Computed values

crystal & space group & functional & result \\
\hline
Y$_{2}$AuPd & Fm$\bar{3}$m, no. 225 & PBEsol & elastic constant C44 34.62 GPa; Drude plasma energy (mean over directions) 5.968 eV; resistivity times mean free path, ρλ (mean over directions) 9.086 10⁻¹⁶ Ω m²; Poisson's ratio (Hill average) 0.353; longitudinal speed of sound in a polycrystal 3.899 km/s; transverse speed of sound in a polycrystal 1.858 km/s \\
Ti$_{4}$MoCu$_{3}$ & P4/mmm, no. 123 & SevenNet-l3i5 (machine-learned potential) & elastic constant C44 50.39 GPa; Poisson's ratio (Hill average) 0.377; longitudinal speed of sound in a polycrystal 5.097 km/s; transverse speed of sound in a polycrystal 2.267 km/s; elastic Debye temperature 308.9 K \\
LaLuP$_{2}$ & P4/mmm, no. 123 & PET-MAD-S 1.6 (machine-learned potential) & elastic constant C44 41.73 GPa; Poisson's ratio (Hill average) 0.230; longitudinal speed of sound in a polycrystal 4.992 km/s; transverse speed of sound in a polycrystal 2.955 km/s; elastic Debye temperature 336.0 K \\
Ca$_{2}$AuCu & Fm$\bar{3}$m, no. 225 & PBEsol & elastic constant C44 26.82 GPa; Drude plasma energy (mean over directions) 6.250 eV; resistivity times mean free path, ρλ (mean over directions) 9.174 10⁻¹⁶ Ω m²; Poisson's ratio (Hill average) 0.306; longitudinal speed of sound in a polycrystal 3.541 km/s; transverse speed of sound in a polycrystal 1.871 km/s \\
Ti$_{5}$MoN$_{6}$ & P$\bar{6}$2m, no. 189 & PET-OMat-S (machine-learned potential) & elastic constant C44 175.8 GPa; Poisson's ratio (Hill average) 0.204; longitudinal speed of sound in a polycrystal 9.638 km/s; transverse speed of sound in a polycrystal 5.874 km/s; elastic Debye temperature 903.7 K \\
ordered Ge$_{0.1}$Sn$_{0.9}$ & R3m, no. 160 & GFN1-xTB (tight binding) & elastic constant C44 16.50 GPa; Poisson's ratio (Hill average) 0.363; Vickers hardness (empirical estimate) 2.684 GPa; longitudinal speed of sound in a polycrystal 3.804 km/s; transverse speed of sound in a polycrystal 1.763 km/s; elastic Debye temperature 184.1 K \\
ordered Mg$_{0.25}$Hg$_{0.75}$S & P3m1, no. 156 & PBEsol & elastic constant C44 13.59 GPa; Poisson's ratio (Hill average) 0.377; longitudinal speed of sound in a polycrystal 3.562 km/s; transverse speed of sound in a polycrystal 1.584 km/s; elastic Debye temperature 182.5 K \\
YZrGe & P4/nmm, no. 129 & PET-OMAD-S (machine-learned potential) & elastic constant C44 47.60 GPa; Poisson's ratio (Hill average) 0.281; longitudinal speed of sound in a polycrystal 4.622 km/s; transverse speed of sound in a polycrystal 2.550 km/s; elastic Debye temperature 300.6 K \\
MgHgZnS$_{3}$ & P3m1, no. 156 & PET-OMAD-S+D3(BJ) (machine-learned potential) & elastic constant C44 16.55 GPa; Poisson's ratio (Hill average) 0.369; longitudinal speed of sound in a polycrystal 4.314 km/s; transverse speed of sound in a polycrystal 1.965 km/s; elastic Debye temperature 236.8 K \\
HfTi2Zn & P4/mmm & PET-MAD-S 1.6 (machine-learned potential) & elastic constant C44 47.16 GPa; Poisson's ratio (Hill average) 0.374; longitudinal speed of sound in a polycrystal 4.170 km/s; transverse speed of sound in a polycrystal 1.872 km/s; elastic Debye temperature 243.0 K \\
ScPt$_{2}$Ga$_{4}$ & R$\bar{3}$m, no. 166 & SevenNet-0 (machine-learned potential) & elastic constant C44 12.09 GPa; Poisson's ratio (Hill average) 0.433; longitudinal speed of sound in a polycrystal 3.712 km/s; transverse speed of sound in a polycrystal 1.275 km/s; elastic Debye temperature 168.0 K \\
TaNb$_{2}$C$_{3}$ & P4/nmm, no. 129 & PET-OMat-S (machine-learned potential) & elastic constant C44 124.0 GPa; Poisson's ratio (Hill average) 0.268; longitudinal speed of sound in a polycrystal 7.210 km/s; transverse speed of sound in a polycrystal 4.058 km/s; elastic Debye temperature 598.0 K \\
CoCr$_{2}$SnO$_{6}$ & R3, no. 146 & MACE-MPA-0 (machine-learned potential) & elastic constant C44 79.42 GPa; Poisson's ratio (Hill average) 0.316; longitudinal speed of sound in a polycrystal 6.935 km/s; transverse speed of sound in a polycrystal 3.594 km/s; elastic Debye temperature 538.2 K \\
Cs$_{2}$CdH$_{4}$ & I4/mmm, no. 139 & PET-MAD-S 1.6+D3(BJ) (machine-learned potential) & elastic constant C44 6.26 GPa; Poisson's ratio (Hill average) 0.259; longitudinal speed of sound in a polycrystal 2.750 km/s; transverse speed of sound in a polycrystal 1.569 km/s; elastic Debye temperature 192.8 K \\
NbRuCu & I4mm, no. 107 & PET-MAD-S 1.6 (machine-learned potential) & elastic constant C44 82.19 GPa; Poisson's ratio (Hill average) 0.338 \\
V$_{4}$SnB$_{2}$Se & P$\bar{6}$m2, no. 187 & PET-MAD-S 1.6 (machine-learned potential) & elastic constant C44 129.2 GPa; Poisson's ratio (Hill average) 0.206; longitudinal speed of sound in a polycrystal 6.556 km/s; transverse speed of sound in a polycrystal 3.988 km/s; elastic Debye temperature 554.2 K \\